Crystal  Case  Theory  Remark  ¹⁷O quadrupolar coupling constant C_Q [MHz]  Electric-field-gradient (EFG) asymmetry η
a-InGaZnO<sub>4</sub> (cooling rate 3 K/ps)  O atom (bonded to 1 In, 1 Ga and 1 Zn; 3.16 Å from the defect) at an O vacancy (charge +2; the missing O was bonded to 2 Ga and 2 Zn; nearest metals Ga at 2.1 Å, Zn at 2.2 Å, Zn at 2.3 Å, Ga at 2.3 Å and In at 3.4 Å)  r2SCAN  such values missed their lab check; a learned potential made the glass  4.90  0.60